Formula; Space group; Method; Bulk elastic modulus [GPa]
Zr9Co2P4; P4/mbm; r2SCAN meta-GGA; 143
CaIrSb2; P4/nmm; r2SCAN meta-GGA; 65